Calculations on In2ZnTe2Se2 (space group C2) (at T = 300 K) with r2SCAN+rVV10 yield a cubic forces at classical thermal displacements percent of harmonic of 20, a four phonon percent of heat carrying phonons scattering of 11 and a tunnelling percent of conductivity of 1.
Calculations on Mn(HSO4)2 (space group P21/c) with r2SCAN+U and HSE06 yield a highest polar longitudinal frequency of 3334 cm-1.
Calculations on Cd2BiSbO6 (space group R3) with DFT (r2SCAN) yield a rms displacement along one axis at 298 K (Bi) of 0.080 Å, a rms displacement along one axis at 298 K (Cd) of 0.090 Å, a rms displacement along one axis at 298 K (Sb) of 0.064 Å and a rms displacement along one axis at 298 K (O) of 0.095 Å.
With DFT (r2SCAN), we obtain for HgMgSi2As4 (space group I-4) a nearest neighbours (Si–As) of 2.36 Å, a nearest neighbours (Mg–As) of 2.60 Å and a nearest neighbours (Hg–As) of 2.66 Å.
Calculations on orthorhombic NiTiSi (space group Pnma) with HSE06 with spin–orbit coupling yield a undoped conductivity over relaxation time (a, 300 K) of 17 ×10¹⁸ per Ω m s, a undoped conductivity over relaxation time (a, 600 K) of 19 ×10¹⁸ per Ω m s, a undoped conductivity over relaxation time (a, 900 K) of 23 ×10¹⁸ per Ω m s, a undoped conductivity over relaxation time (b, 300 K) of 33 ×10¹⁸ per Ω m s, a undoped conductivity over relaxation time (b, 600 K) of 38 ×10¹⁸ per Ω m s and a undoped conductivity over relaxation time (b, 900 K) of 46 ×10¹⁸ per Ω m s.
With r2SCAN+U, we obtain for rhombohedral FeF3 (space group R-3c) a percent change of axes for 1 percent of volume (a) of 0.52 and a percent change of axes for 1 percent of volume (c) of -0.05.
With r2SCAN+rVV10, we obtain for Sn5Rb6I6F10 (space group C2/m) a highest phonon frequency of 466 cm-1, a highest longitudinal phonon frequency at gamma of 465 cm-1, a mean phonon frequency of 138 cm-1, a Debye temperature of the mean phonon frequency of 264 K, a widest phonon gap of 67 cm-1 and a zero point energy of 25.6 meV/atom.
Calculations on monoclinic SiP2O7 with DFT (r2SCAN) yield a highest mode slope of 1.8 cm-1/GPa, a highest mode Gruneisen parameter of 0.10, a least Gruneisen parameter of modes from 50 cm-1 of 0.04 and a bulk modulus of 69 GPa.